Computed values

Compound, Space group, Case, Functional, Remark, Initial-state Si 2p binding-energy shift from the perfect crystal (mean over 2 atoms 3.2 Å from the defect's centre) [eV], Initial-state N 1s binding-energy shift from the perfect crystal (one atom 3.3 Å from the defect's centre) [eV], Initial-state Si 2p binding-energy shift from the perfect crystal (one atom 3.4 Å from the defect's centre) [eV], Initial-state Si 2p binding-energy shift from the perfect crystal (mean over 2 atoms 4.1 Å from the defect's centre) [eV]
β-Si3N4, P63/m, "Ti substituting for Si next to C substituting for Si, defect charge of 0", r²SCAN, such values missed their lab check, 0.10, 0.54, -0.17, 0.05